Computed values

- ordered In0.5Al0.5P0.5Sb0.5 (#115): GGA-PBE (remark: doubtful: the gap is so narrow that the bands may be inverted) hole effective mass (harmonic mean over directions) 0.105 m_e
- MnZnCl2Br2 (C2/m): rVV10 (remark: doubtful) hole effective mass (harmonic mean over directions) 1.197 m_e
- SnZnMgO4 (#74): GGA-PBEsol (remark: doubtful) hole effective mass (harmonic mean over directions) 2.198 m_e
- MgZn3Se2Te2 (P3m1), +0.8% biaxial strain in the (0001) plane: AM05 hole effective mass (harmonic mean over directions) 0.331 m_e, strain energy per atom 0.966 meV/atom, average in-plane stress (σxx + σyy)/2 (tensile > 0) 0.717 GPa
- Ga2InP3 (#8), +2.25% uniaxial deformation along [100]: GGA-PBE hole effective mass (harmonic mean over directions) 0.241 m_e
- HfMgO3 (#99): PBEsol+U (remark: doubtful) hole effective mass (harmonic mean over directions) 1.779 m_e
- Sn2ScKO6 (#123): GGA-PBEsol hole effective mass (harmonic mean over directions) 1.460 m_e
- cubic K2SnBr6 (Fm-3m), -0.8% biaxial strain in the (001) plane: r2SCAN meta-GGA (remark: doubtful) hole effective mass (harmonic mean over directions) 1.090 m_e
- GeSi2O6 (#21), under biaxial strain of -1.5% in the (001) plane: GGA-PBE (remark: doubtful) hole effective mass (harmonic mean over directions) 2.564 m_e
- Cs5SeCl3 (#189): PBE+D3(BJ) (remark: doubtful) hole effective mass (harmonic mean over directions) 3.694 m_e
- ordered Ba0.5Sr0.5ZnOS (#38), under biaxial strain of -2.25% in the (001) plane: GGA-PBEsol hole effective mass (harmonic mean over directions) 0.624 m_e, average in-plane stress (σxx + σyy)/2 (tensile > 0) -3.240 GPa
- W2TeO9 (#65): GLLB-SC (remark: doubtful) hole effective mass (harmonic mean over directions) 1.822 m_e
- HfZr2SiO8 (Amm2): PW91 (remark: doubtful) hole effective mass (harmonic mean over directions) 2.622 m_e
- CsNaTe (#129): GGA-PBEsol (remark: doubtful) hole effective mass (harmonic mean over directions) 1.212 m_e
- CaCH2S3Cl (#12): r2SCAN meta-GGA hole effective mass (harmonic mean over directions) 1.107 m_e
- ordered Hf0.25Ti0.75O2 (#71): r2SCAN meta-GGA hole effective mass (harmonic mean over directions) 2.185 m_e
- AlGa5N6 (#8), -3.6% uniaxial deformation along [010]: GGA-PBE hole effective mass (harmonic mean over directions) 0.472 m_e, strain energy per atom 14.27 meV/atom, σ (uniaxial, tension positive) -11.00 GPa
- fluorite-type MgF2: vdW-DF-cx hole effective mass (harmonic mean over directions) 2.027 m_e
- Ga2BP3 (#44), under biaxial strain of -3% in the (001) plane: GGA-PBEsol hole effective mass (harmonic mean over directions) 0.243 m_e, strain energy per atom 19.08 meV/atom, average in-plane stress (σxx + σyy)/2 (tensile > 0) -6.286 GPa
- CdBr2, atomically thin sheet: GLLB-SC (remark: doubtful) hole effective mass (harmonic mean over directions) 1.073 m_e
- ordered Mo0.75W0.25S2 (#44), +0.5% uniaxial deformation along [100]: r2SCAN meta-GGA hole effective mass (harmonic mean over directions) 0.658 m_e
- Y2O3 (#206), at the lattice parameters of In2O3: mBJ hole effective mass (harmonic mean over directions) 2.886 m_e
- Sn2ZrPb3O9 (#65): GGA-PBEsol (remark: doubtful) hole effective mass (harmonic mean over directions) 1.743 m_e
- LuSi2TaO8 (#82), under biaxial strain of -1.2% in the (001) plane: GGA-PBE hole effective mass (harmonic mean over directions) 1.536 m_e, strain energy per atom 4.598 meV/atom, average in-plane stress (σxx + σyy)/2 (tensile > 0) -5.949 GPa
- bridgmanite (MgSiO3) (Pnma), +0.75% uniaxial strain along [100]: GGA-PBEsol hole effective mass (harmonic mean over directions) 1.397 m_e, strain energy per atom 0.571 meV/atom, σ (uniaxial, tension positive) 3.363 GPa
- ordered Ge1.5Sn1.5N4 (#174): GGA-PBE (remark: doubtful) hole effective mass (harmonic mean over directions) 1.884 m_e
- Ti2ZrO6 (#5): DFT-LDA (remark: doubtful) hole effective mass (harmonic mean over directions) 1.817 m_e
- AuSbSSe (#160), at p = 4 GPa: LAK hole effective mass (harmonic mean over directions) 0.513 m_e
- ordered In0.25Al0.75P0.5As0.5 (#25), +0.8% uniaxial deformation along [100]: GGA-PBE hole effective mass (harmonic mean over directions) 0.252 m_e, strain energy per atom 0.472 meV/atom, σ (uniaxial, tension positive) 0.815 GPa
- ordered Ga0.5Al1.5O3 (#148), -1% uniaxial deformation along [11-20]: GGA-PBE (remark: doubtful) hole effective mass (harmonic mean over directions) 1.931 m_e
- Tl2IBr (P4/mmm): r2SCAN+rVV10 hole effective mass (harmonic mean over directions) 0.305 m_e
- AlGa2Sc3N6 (#8), under biaxial strain of +0.8% in the (100) plane: GGA-PBEsol hole effective mass (harmonic mean over directions) 0.784 m_e